Calculated properties

h-BN in P63/mmc, interstitial Pd by G0W0@r²SCAN + r²SCAN+rVV10 relaxation energies (remark: a lower state may be missing; less sure for a partly filled d or f shell; the host's gap may be too narrow; not converged with the cell's size; not checked against measurements) → charge-state transition level (0/1+) referenced to the VBM 1.83 eV, charge-state transition level (2-/0) referenced to the VBM 5.51 eV
diamond cubic Si in Fd-3m, interstitial Ge, net spin 0 μB at charge 0 and 1 μB at charge -1 by r²SCAN (remark: one charge would lose its carrier to a band; this method missed its lab check) → charge-state transition level (1-/0) referenced to the VBM 0.82 eV, charge-state transition level (1-/0) under the CBM -0.05 eV